Cl on Se's site beside a vacancy of Se across the layer in free-standing monolayer 2H-MoSe2 / dielectric-dependent range-separated hybrid r²SCAN / most stable charge with Fermi level in mid gap: 0.00 e / highest stable charge: 1 e / lowest stable charge: -1 e
hydroxylated α-Al₂O₃(0001) surface with 15.3 bridging OH groups per nm², N atom (in a molecule with no bond to the surface; bonded to 2 C and Hf; accepting an H bond from O; one of 4 alike) of intact adsorbed Hf(NEtMe)4, surface coverage 0.73 nm⁻² / PBEsol ΔSCF on r²SCAN+rVV10 geometries (remark: its lab check passed, but had no case like this) / core-level N 1s binding energy (from the vacuum level of the adsorbate-free surface, calibrated to one measured line): 402.39 eV
Ru(CO)₅(a) → Ru(CO)₄(a) + CO(a) on Al-terminated RuAl(100) with 6.2 adsorbed CO per nm², 1.61 nm² of surface per periodic cell / optB88-vdW//rev-vdW-DF2 (remark: the same calculation in rev-vdW-DF2 missed its lab check on clean surfaces' barriers) / activation barrier from the adsorbed reactant: 0.17 eV / energy of the transition state less that on the clean surface, both relative to the gas: -0.06 eV
HCOO(ads) on Rh(211) (1.7 CH3C5H4/nm² preadsorbed), 1.78 nm² of surface per periodic cell / rev-vdW-DF2 (remark: the layer has a lower arrangement that the search missed) / shortest bond from adsorbate O to surface Rh: 2.10 Å / longest O-C bond length within the adsorbate: 1.27 Å / C-H bond length within the adsorbate: 1.11 Å
Si substituting for Al, with H added, near the a-Al₂O₃/a-InGaZnO₄ interface, within non-crystalline Al₂O₃, 0.9 Å from interface no. 1 / TASK (remark: one site in one model; shallow levels aren't counted; the passivant doesn't stay bonded at the defect) / stable charge across the gap of amorphous InGaZnO4: 2 e
OH-terminated amorphous SiO₂ (4.1 OH nm⁻²), band of the antisymmetric C-H stretch of CH3 bonded to N (mixed with the symmetric C-H stretch of CH3 bonded to C; the lower in wavenumber of 2 such; one mode per cell) at the reacting site after the step O-H* + (O)2Hf(NEtMe)2* → (O)3Hf(NEtMe)* + HNEtMe (earlier: Hf(NEtMe)4 binds at O-H and loses NEtMe as HNEtMe, then the grafted group loses NEtMe as HNEtMe to another O-H), cell covering 1.5 square nanometres / PBEsol (remark: one small patch, and a learned potential made the glass; the product may have lower forms) / mean length of the stretching bonds: 1.108 Å
stepped Si(001)-(2×1) with rebonded SB steps, H-terminated except at the reaction site, reaction SiH2Br2(g) → SiH2Br* + Br* (dissociative adsorption) at two neighbouring rebonded atoms at a step's foot (bare Si and bare Si), cell cross-section 4.73 nm² parallel to the surface / rev-vdW-DF2//r²SCAN+rVV10 (remark: not checked against measurements) / adsorption energy before reaction (negative if bound): -0.62 eV / reaction energy (from the separated reactants to the product): -2.71 eV
amorphous oxide with a metal composition of In:Ga:Zn = 2:3:1, O atom (bonded to 3 In and 1 Zn; 3.09 Å from the defect) at an O vacancy holding two H (charge +2; as one H on metal and a hydroxyl; the missing O was bonded to 1 In and 2 Ga; nearest metals Ga at 1.9 Å, In at 2.1 Å, Ga at 2.5 Å, In at 3.1 Å and Ga at 3.5 Å) / HSE06 on r²SCAN geometries (remark: such values missed their lab check; a learned potential made the glass; the sign means little, as η is near 1) / quadrupole coupling C_Q of ¹⁷O: 1.65 MHz
interstitial Co in amorphous La₂O₃, ensemble mean over amorphous models, lowest-energy site in each / HSE06 on r²SCAN geometries (remark: not checked against measurements; a learned potential made the glass; charge or spin leaves the guest in some cells; this method may prefer other sites) / transition level above valence band (+1/0): 3.95 eV
β-phase Si₃N₄(0001) with mixed surface termination, 6.0 NH₂ plus 6.0 NH per nm², etch step (*N)2GeF2 + HF(g) → (*N)GeF3···*NH (HF adding across the Ge-N back bond; once the site has reacted with 1 HF; Ge in place of the reacting Si atom; the site also has a dative bond to *NH2), simulation cell with a 1.50 nm² cross-section parallel to the surface / r²SCAN+rVV10 (remark: this method missed its lab check on barriers) / activation barrier (from the adsorbed state): 0.69 eV / transition-state energy (relative to the separated reactants): -0.22 eV / reverse barrier: 0.47 eV
reaction Ru(cymene)(chd)* → Ru(cymene)* + chd* on Ru(10-15) precovered with 11.8 H per nm², 1.69 nm² cell, chd: 1,3-cyclohexadiene, cymene: p-cymene / harmonic transition-state theory on rev-vdW-DF2 (remark: this method missed its lab check on clean surfaces' barriers; an adsorbate's ring lies on the surface, and has nearly left its metal; an adsorbed state may be short-lived; it may split as it lands; the barrier may be far too high, as the path may not begin at the reactant's lowest pose; may be too fast, as any rise to the separated fragments isn't counted) / log10 of the forward rate constant in s⁻¹ (200 °C): 10.1 / log10 of the forward rate constant in s⁻¹ (300 °C): 10.7 / log10 of the forward rate constant in s⁻¹ (400 °C): 11.1
cubic ordered Mg₀.₂₅Zn₀.₇₅Se [No. 215], Pt incorporated on the Zn sublattice, ordered phase of the alloy / HSE06 (remark: a charge may not be stable) / lowest stable charge: -2 e
reactant adduct in the vapor-phase protolysis step TaI₅ + CH₃CH₂OH → Ta(CH₃CH₂O)I₄ + HI, 2S+1 = 1 / ωB97X-D3(BJ) / entropy at 298 K and 1 bar relative to the separated reactants: -158.5 J/(mol K) / total Hirshfeld charge on the first reactant's atoms: -0.21 e
hexagonal tungsten carbide [No. 187], vacancy-assisted Fe migration, replacing tungsten, with a tungsten-site vacancy as its partner / PBEsol on r²SCAN geometries / magnetic moment of Fe (in the lowest state): 0 μB
clean Si-Co-Si trilayer-terminated CoSi₂(111), surface Si atom (bonded to 2 Co, and to 2 O of the adsorbate; 1.1 Å above the adsorbate-free surface's top heavy atom) beside reacted RuO4 (split into O3Ru (on Co and Si) and O (on Co and Si)), surface coverage 0.91 nm⁻² / PBEsol ΔSCF on r²SCAN+rVV10 geometries (remark: its lab check passed, but had no case like this; other products may be lower) / core-level Si 2p3/2 binding energy (from the Fermi level, calibrated to one measured line): 100.06 eV / core-level Si 2p3/2 binding-energy shift (relative to the substrate's own line): 0.48 eV
amorphous HfO₂ surface with 6.7 nm⁻² OH, modified by OH→Br replacement at 0.8 nm⁻², recoil ejection of Br from the surface, topmost Br, bonded to 1 surface Hf atom, initial velocity along the outward normal, 1.19 nm² supercell, T = 0 K / RPBE on r²SCAN geometries (remark: not checked against measurements; a learned potential made the glass) / frozen-atom removal energy (to take neutral Br far away with every atom frozen): 4.76 eV
ferroelectric t-BaTiO₃(001) (P4mm) between (001)-oriented platinum plates with no voltage across them, 17 cation planes, BaO-terminated, fcc Pt strained to the film, abrupt single-domain model, with Sr in place of all the outermost cations at the top interface / RPBE on r²SCAN+rVV10 geometries (remark: not checked against measurements) / difference between the polarities in the two interfaces' mean electron barrier (polarized up minus down): -0.37 eV / energy difference between the polarities (polarized up minus down): 0.51 J/m²
H-decorated V_As near the interface between Al₂O₃ and cation-terminated In₀.₅Ga₀.₅As(001), d = 2.0 Å into In₀.₅Ga₀.₅As, measured from interface 1 (Al₂O₃ on the upper, cation-terminated (001) face of In₀.₅Ga₀.₅As) / TASK (remark: one site in one model; a metastable level in HSE06; the passivant doesn't stay bonded at the defect; includes a wider rearrangement of the stack; its depth differs with its charge; the same calculation in HSE06 missed its lab check) / transition level above valence band of In0.5Ga0.5As (+2/+1): 0.30 eV
clean GaN(101̄0) slab, surface Ga atom (bonded to 3 N, and to F of the adsorbate; 0.1 Å above the adsorbate-free surface's top heavy atom; one of 2 alike) beside reacted SF6 (split into F3S (on N), F (on N) and 2 × F (on Ga)), surface coverage 1.01 nm⁻² / HSE06 ΔSCF on r²SCAN+rVV10 geometries (remark: its lab check passed, but had no case like this; other products may be lower) / core-level Ga 2p3/2 binding-energy shift (relative to the substrate's own line): 0.50 eV
molybdenum [No. 229], ordered Ga-for-Mo substitution (1 per 16 Mo sites), Mo₁₅Ga cell in Pm-3m, no net charge, uniaxial-stress tension in [100], other stress components zero / PBEsol / true tensile stress (at 13.8% tensile strain): 24.4 GPa / true tensile stress (at 15% tensile strain): 23.7 GPa
gas-phase ion-pair formation e⁻ + Zr(OMe)4(OMe2) → Zr(OMe)3(OMe2)⁺ + OCH3⁻ + e⁻ / PBE0-D3(BJ)//ωB97X-D3(BJ) (remark: not checked against measurements) / thermochemical threshold energy at 0 K: 7.47 eV
adsorbed Cl atom on δ-phase Ni₂Si(100) (setting b < a < c) with Ni termination and a precoverage of 15.3 Si per nm², 1.05 nm² of surface per periodic cell / r²SCAN+rVV10//rev-vdW-DF2 (remark: the same calculation in rev-vdW-DF2 missed its lab check on clean surfaces) / adsorption energy (negative if bound): -3.55 eV / change in adsorption energy from the clean surface (positive if weaker): 0.14 eV
wurtzite AlN [P63mc], Be on Al's site next to Ge on Al's site, charge -1, spin 1/2, about Cs symmetry, nucleus: Ge with 4 N at 1.95 to 2.00 Å, part of the defect and with the most spin / PBEsol on HSE06 geometries (remark: this charge is never the stable one; the isotropic part lacks core polarization) / isotropic ⁷³Ge hyperfine coupling a: -461 MHz / axial ⁷³Ge hyperfine coupling b (A∥ = a + 2b): -5.36 MHz
gallium vacancy in the vicinity of the interface between a pseudomorphic Al₀.₅Ga₀.₅N layer and GaN(0001), distance 1.6 Å into the Al₀.₅Ga₀.₅N from interface 1, Ga-face GaN(0001) against Al₀.₅Ga₀.₅N, site coordinated by 4 N / HSE06 (remark: one site in one model; the defect moves or rebonds away from this site; a broken-symmetry spin state; this method missed its lab check) / effective correlation energy U (charge +2): -0.32 eV / effective correlation energy U (charge +1): 0.02 eV
ZrN [Fm-3m], free-standing 1.13 nm thick (110) film, 7 atomic layers / PBEsol on rescaled r²SCAN geometries (remark: this method missed its lab check on elements' work functions) / work function: 3.27 eV
clean cobalt (0001) surface, ordered monolayer of the alkyne C20H38 (R-C≡CH → RCC* + ½ H2, R = octadecyl), molecules packed at 3.81 per nm², 1 to a cell / r²SCAN+rVV10 on rev-vdW-DF2 geometries (remark: this kind of calculation missed its lab check; such changes were mostly too negative) / change in work function on coating: -1.30 eV
gaseous Fe(C13H15N2)2 (C13H15N2 has SMILES CC(C)(C)[N-]c1cccc2cccnc12), from the crystal with space group C2/c, Z = 4 per primitive cell / rev-vdW-DF2 / dipole moment: 0.55 D / mean Fe-N bond length: 1.986 Å
the gas-phase ligand exchange Hf(CH3O)4 + SiH2Cl2 → Hf(CH3O)3Cl + SiH2ClOCH3 / ωB97X-D3(BJ) / reaction entropy at 298 K and 1 bar: 10.3 J/(mol K) / zero-point contribution to the reaction enthalpy: 4.1 kJ/mol
trigonal Al₃Pt₂ [No. 164], self-supporting film (orientation (101̄0), thickness 1.17 nm), conduction along [12̄10] at 300 K, 10 layers of atoms, each face ending in aluminum / PBEsol + non-self-consistent spin-orbit coupling on rescaled r²SCAN geometries (remark: not checked against measurements) / ballistic conductance per width (Fermi level shifted by -0.2 eV): 5.83 G₀/nm / ballistic conductance per width (Fermi level shifted by -0.1 eV): 5.53 G₀/nm / ballistic conductance per width (Fermi level shifted by +0.1 eV): 4.78 G₀/nm / ballistic conductance per width (Fermi level shifted by +0.2 eV): 5.18 G₀/nm
amorphous Ga-Zn oxide (Ga:Zn = 1:2), O atom (bonded to 1 Ga and 3 Zn; 2.73 Å from the defect) at an O vacancy holding one H (charge +1; as H on metal; the missing O was bonded to 1 Ga and 3 Zn; nearest metals Ga at 1.9 Å, Zn at 2.0 Å, Zn at 2.5 Å, Zn at 2.6 Å and Zn at 3.5 Å) / LAK on r²SCAN geometries (remark: such values missed their lab check; a learned potential made the glass) / quadrupole coupling C_Q of ¹⁷O: 2.96 MHz
amorphous oxide with a metal composition of In:Ga:Zn = 1:4:1, O atom (bonded to 2 Ga and 1 Zn; 3.71 Å from the defect) at an O vacancy holding two H (charge +2; as one H on metal and a hydroxyl; the missing O was bonded to 1 In, 1 Ga and 1 Zn; nearest metals Ga at 2.0 Å, In at 2.2 Å, Zn at 2.2 Å, Ga at 3.2 Å and Ga at 3.8 Å) / r2SCAN (remark: such values missed their lab check; a learned potential made the glass) / quadrupole coupling C_Q of ¹⁷O: 5.22 MHz / field-gradient asymmetry η: 0.56
a-InGaZnO₄ obtained at a quenching rate of 3 K ps⁻¹, O atom (neighbours Ga at 1.85 Å (which has 5 O), Zn at 2.15 Å (4 O), In at 2.23 Å (6 O), In at 2.25 Å (5 O); 2.44 Å from the defect) at an O vacancy (charge +2; the missing O was bonded to 2 In and 1 Ga; nearest metals Ga at 2.3 Å, In at 2.5 Å, Zn at 2.6 Å, In at 2.9 Å and Zn at 3.2 Å) / LAK on r²SCAN geometries (remark: such values missed their lab check; a learned potential made the glass; includes a lasting rearrangement of the glass) / quadrupole coupling C_Q of ¹⁷O: 3.53 MHz / field-gradient asymmetry η: 0.56